First-principles data

crystal	space group	functional	ΔH_f [eV atom⁻¹]
Ba6Au3Sb2As	C2/c	r²SCAN	-1.12